{"compound": "TiTa2NbC4", "space_group": "P4mm", "method": "HSEsol", "calculated electronic band gap [eV]": 0.00}
{"compound": "Cd2SSe2TeZn2", "space_group": "Amm2, no. 38", "method": "TASK", "calculated electronic band gap [eV]": 1.82}
{"compound": "NiSi2Zr(001) surface", "space_group": "Cmcm, no. 63", "system": "thickness t = 3.8 Å", "method": "HISS", "calculated electronic band gap [eV]": 0.00}
{"compound": "thorium disilicide", "space_group": "P6/mmm, no. 191", "method": "GAM", "calculated electronic band gap [eV]": 0.00, "lab value": "band gap = 0 eV (β, a metal, no gap)"}
{"compound": "NiRh8", "space_group": "I4/mmm, no. 139", "method": "GGA-PBEsol", "calculated electronic band gap [eV]": 0.00}
{"compound": "calcium magnesium oxide", "system": "(010) surface slab, around 9 Å in thickness", "method": "HSE", "calculated electronic band gap [eV]": 4.27}
{"compound": "HfNiSi3(100) surface", "space_group": "Cmmm, no. 65", "system": "thickness t = 3.9 Å", "method": "HSE", "calculated electronic band gap [eV]": 0.00}
{"compound": "Al3Fe2Ru(110) surface", "space_group": "P4/mmm, no. 123", "system": "thickness t = 6.2 Å", "method": "HSE", "calculated electronic band gap [eV]": 0.00}
{"compound": "Co2S2Sc7(010) surface", "space_group": "Imm2, no. 44", "system": "thickness t = 20.3 Å", "method": "HSE12s", "calculated electronic band gap [eV]": 0.00}
{"compound": "NaYSSe", "space_group": "R3m", "system": "(11-20) surface, 8.0 Å film", "method": "HISS", "calculated electronic band gap [eV]": 3.58}
{"compound": "VFePt2", "space_group": "Pmmn", "method": "PBEsol+DMFT", "calculated electronic band gap [eV]": 0.00}
{"compound": "Mn2Pd3", "space_group": "I4/mmm", "system": "(001) surface, 15.5 Å film", "method": "HSE", "remark": "not the ground state", "calculated electronic band gap [eV]": 0.00}
{"compound": "tetragonal cerium dicarbide(110) surface", "system": "thickness t = 13.1 Å", "method": "MS1", "calculated electronic band gap [eV]": 0.00, "lab value": "bulk CeC2 (CaC2 type, I4/mmm): band gap = 0 eV (metallic, no gap)"}
{"compound": "La2RuCo3", "space_group": "P63/mmc", "method": "r²SCAN", "calculated electronic band gap [eV]": 0.00}
{"compound": "AlInPd3Pt3", "space_group": "C2/m, no. 12", "method": "HSE", "calculated electronic band gap [eV]": 0.00}
{"compound": "As3Ga5InSb3", "space_group": "Pmm2, no. 25", "method": "BEEF-vdW", "calculated electronic band gap [eV]": 0.00}
{"compound": "CaLa2N4Th(100) surface", "space_group": "I4/mmm, no. 139", "system": "thickness t = 10.2 Å", "method": "HSEsol", "calculated electronic band gap [eV]": 1.90}
{"compound": "CrRu3(001) surface", "space_group": "Pmmn, no. 59", "system": "thickness t = 9.2 Å", "method": "optB88-vdW", "calculated electronic band gap [eV]": 0.00}
{"compound": "GeNiRh2(110) surface", "space_group": "Fm-3m, no. 225", "system": "thickness t = 8.3 Å", "method": "vdW-DF-C09", "calculated electronic band gap [eV]": 0.00}
{"compound": "scheelite CrErO4(001) surface", "system": "thickness t = 5.6 Å", "method": "HSE", "remark": "doubtful", "calculated electronic band gap [eV]": 2.05}
{"compound": "Cl2HLa", "space_group": "R3m, no. 160", "system": "isolated sheet, 3 ML", "method": "rVV10", "calculated electronic band gap [eV]": 3.98}
{"compound": "AsPdS(001) surface", "space_group": "P213, no. 198", "system": "thickness t = 5.9 Å", "method": "HSE", "calculated electronic band gap [eV]": 0.00}
{"compound": "AsCdSbSn(010) surface", "space_group": "Cc, no. 9", "system": "thickness t = 4.5 Å", "method": "HSE", "calculated electronic band gap [eV]": 1.40}
{"compound": "CaCl2HgO2Pb", "space_group": "Cm, no. 8", "method": "HSE12s", "calculated electronic band gap [eV]": 4.03}
{"compound": "MgSSe4Zn4", "space_group": "C2, no. 5", "method": "HSE", "calculated electronic band gap [eV]": 2.69}
{"compound": "ordered Ga0.6Al0.4P(100) surface", "space_group": "C2, no. 5", "system": "thickness t = 8.6 Å", "method": "HISS", "calculated electronic band gap [eV]": 2.06}
{"compound": "Pt3Se7TaTe", "space_group": "Pm, no. 6", "system": "isolated sheet, 2 ML", "method": "rVV10", "calculated electronic band gap [eV]": 0.00}
{"compound": "AuCu3Al2", "space_group": "I41/amd", "system": "(001) surface, 17.2 Å film", "method": "HSE", "calculated electronic band gap [eV]": 0.00}
{"compound": "Al6PtRh5", "space_group": "Cmmm, no. 65", "method": "HSE", "calculated electronic band gap [eV]": 0.00}
{"compound": "BaBi2Li2SrTe6", "space_group": "Pm, no. 6", "method": "HSE", "calculated electronic band gap [eV]": 1.75}
{"compound": "SrRuGa", "space_group": "P4/nmm", "system": "(101) surface, 15.1 Å film", "method": "r²SCAN", "calculated electronic band gap [eV]": 0.00}
{"compound": "Ba2TlPCl2", "space_group": "P-6m2", "system": "(11-20) surface, 4.4 Å film", "method": "PBE0@PBE", "calculated electronic band gap [eV]": 1.83}